First-principles data

Task: estimate the DFT-PBEsol result for yttrium orthoniobate (P2/c) (uniaxial [100] strain of +2.4%, laterally clamped).
Answer: strain energy per atom 6.614 meV atom⁻¹ and uniaxial stress (tension positive) 7.242 GPa

Q: What does DFT (r2SCAN) give for germanium disulphide (P3_121) (biaxial ε∥ = -1.5%, (0001) plane)?
A: The strain energy per atom is 2.259 meV atom⁻¹ and the ⟨σ∥⟩ (tension positive) is -1.068 GPa.

Q: What does DFT-PBEsol give for Al2MnV (F-43m) (uniaxial [110] strain of -3%, laterally clamped)?
A: The strain energy per atom is 10.86 meV atom⁻¹ and the uniaxial stress (tension positive) is -9.618 GPa.

Task: estimate the DFT (LDA) result for tetragonal barium dioxide (I4/mmm) (ε_[110] = -0.75%, uniaxial).
Answer: strain energy per atom 0.526 meV atom⁻¹ and uniaxial stress (tension positive) -1.452 GPa

Task: estimate the Tersoff (force field) result for zincblende carborundum ([110]–[001] shear strain: +0.75%).
Answer: strain energy per atom 0.378 meV atom⁻¹ and shear stress component 1.650 GPa

Task: estimate the DFT-PBEsol result for copper(I) tetrathiophosphate (Pmn2_1) (+1.6% (001) biaxial strain, out-of-plane dimension fixed).
Answer: strain energy per atom 5.511 meV atom⁻¹ and ⟨σ∥⟩ (tension positive) 3.181 GPa

Task: estimate the CHGNet 0.3.0 (machine-learned potential) result for M'-YTaO4 (P2/c) (+1% biaxial strain in the (100) plane).
Answer: strain energy per atom 1.414 meV atom⁻¹ and ⟨σ∥⟩ (tension positive) 1.882 GPa

Q: What does DFT (r2SCAN) give for Hg4S3Se3Zn2 (P3m1) (biaxial ε∥ = -2.25%, (0001) plane)?
A: The strain energy per atom is 7.195 meV atom⁻¹ and the ⟨σ∥⟩ (tension positive) is -2.043 GPa.

Q: What does DFT-PBEsol give for MgS2Zn (Pna2_1) (biaxial ε∥ = +0.5%, (001) plane)?
A: The strain energy per atom is 0.374 meV atom⁻¹ and the ⟨σ∥⟩ (tension positive) is 0.572 GPa.

Q: What does GFN1-xTB (tight binding) give for B1 indium mononitride ([110]–[001] shear strain: +4.5%)?
A: The strain energy per atom is 4.565 meV atom⁻¹ and the shear stress component is 2.264 GPa.

Q: What does PET-OMat-S (machine-learned potential) give for AlFeGe (P4/nmm) ([110]–[001] shear strain: +4.5%)?
A: The strain energy per atom is 5.402 meV atom⁻¹ and the shear stress component is 2.677 GPa.

Q: What does PET-MAD-S 1.6 (machine-learned potential) give for F8SrY2 (C2/m) (ε_[001] = -1.5%, uniaxial)?
A: The strain energy per atom is 1.346 meV atom⁻¹ and the uniaxial stress (tension positive) is -2.202 GPa.

Q: What does PET-OMat-S (machine-learned potential) give for AlN3Y2 (Immm) (biaxial ε∥ = +2.4%, (010) plane)?
A: The strain energy per atom is 14.38 meV atom⁻¹ and the ⟨σ∥⟩ (tension positive) is 7.007 GPa.

Task: estimate the PET-OMat-S (machine-learned potential) result for InN2Sc (P3m1) (ε_[1-100] = -3%, uniaxial).
Answer: strain energy per atom 6.121 meV atom⁻¹ and uniaxial stress (tension positive) -4.138 GPa

Q: What does SevenNet-l3i5 (machine-learned potential) give for BeZn3Te4 (P-43m) (+1.5% biaxial strain in the (111) plane)?
A: The strain energy per atom is 3.816 meV atom⁻¹ and the ⟨σ∥⟩ (tension positive) is 1.423 GPa.

Task: estimate the DFT-PBEsol result for Li4AgCl5 (R3m) (-2% uniaxial strain along [1-100]).
Answer: strain energy per atom 0.446 meV atom⁻¹ and uniaxial stress (tension positive) -0.324 GPa

Q: What does r2SCAN+rVV10 give for CdPb4STe4 (R3m) ([11-20]–[1-100] shear strain: +3.6%)?
A: The strain energy per atom is 2.383 meV atom⁻¹ and the shear stress component is 0.680 GPa.

Q: What does Stillinger-Weber (force field) give for Zn2STe (R3m) (+3% biaxial strain in the (10-10) plane, other dimensions held)?
A: The strain energy per atom is 25.61 meV atom⁻¹ and the ⟨σ∥⟩ (tension positive) is 5.200 GPa.

Q: What does MACE-MPA-0 (machine-learned potential) give for BaPd2Sn2 (C2/m) (ε_[100] = +1.6%, uniaxial)?
A: The strain energy per atom is 0.989 meV atom⁻¹ and the uniaxial stress (tension positive) is 0.744 GPa.

Task: estimate the PET-MAD-S 1.6 (machine-learned potential) result for I4LiNa2Tl (Cmmm) (biaxial ε∥ = -1%, (010) plane).
Answer: strain energy per atom 0.902 meV atom⁻¹ and ⟨σ∥⟩ (tension positive) -0.432 GPa

Q: What does r2SCAN+D3(BJ) give for wolframite-type scandium orthotantalate (P2/c) (ε_[100] = +1%, uniaxial)?
A: The strain energy per atom is 0.607 meV atom⁻¹ and the uniaxial stress (tension positive) is 1.706 GPa.

Q: What does DFT (LDA) give for P2Se (P2_1/m) (biaxial ε∥ = +0.75%, (001) plane)?
A: The strain energy per atom is 0.820 meV atom⁻¹ and the ⟨σ∥⟩ (tension positive) is 1.046 GPa.

Q: What does r2SCAN+rVV10 give for Sc2SeTe2 (R-3m) ([1-100]–[11-20] shear strain: +1.5%)?
A: The strain energy per atom is 0.653 meV atom⁻¹ and the shear stress component is 0.508 GPa.

Task: estimate the MACE-MPA-0 (machine-learned potential) result for bismuth orthoniobate (C2/c) (biaxial ε∥ = +1%, (001) plane).
Answer: strain energy per atom 1.105 meV atom⁻¹ and ⟨σ∥⟩ (tension positive) 1.236 GPa

Task: estimate the GFN1-xTB (tight binding) result for Be3MgSeTe3 (R3m) (-1.6% uniaxial strain along [0001]).
Answer: strain energy per atom 2.831 meV atom⁻¹ and uniaxial stress (tension positive) -2.611 GPa

Q: What does r2SCAN+D4 give for AlBO4Zn (I-4) (biaxial ε∥ = +0.8%, (001) plane)?
A: The strain energy per atom is 0.791 meV atom⁻¹ and the ⟨σ∥⟩ (tension positive) is 1.584 GPa.

Task: estimate the LAK result for CsInBr2 (R-3m) (+0.75% biaxial strain in the (0001) plane).
Answer: strain energy per atom 0.204 meV atom⁻¹ and ⟨σ∥⟩ (tension positive) 0.128 GPa

Task: estimate the DFT-PBEsol result for BiF6Ga (R-3) (biaxial ε∥ = +1%, (11-20) plane).
Answer: strain energy per atom 0.521 meV atom⁻¹ and ⟨σ∥⟩ (tension positive) 0.545 GPa

Q: What does mBEEF give for Sr2OPo (P4/nmm) (+4.5% shear strain between [001] and [110])?
A: The strain energy per atom is 2.656 meV atom⁻¹ and the shear stress component is 0.662 GPa.

Task: estimate the DFT (r2SCAN) result for MgSeTe4Zn4 (Imm2) (ε_[001] = -1.2%, uniaxial).
Answer: strain energy per atom 0.504 meV atom⁻¹ and uniaxial stress (tension positive) -0.470 GPa

Task: estimate the PET-OMat-S (machine-learned potential) result for Ti4TaCo3 (P4/mmm) (+0.8% uniaxial strain along [110]).
Answer: strain energy per atom 0.350 meV atom⁻¹ and uniaxial stress (tension positive) 0.990 GPa

Task: estimate the PET-OMAD-S (machine-learned potential) result for Mg5O6Zn (P-6m2) (biaxial ε∥ = +2%, (11-20) plane).
Answer: strain energy per atom 4.766 meV atom⁻¹ and ⟨σ∥⟩ (tension positive) 3.454 GPa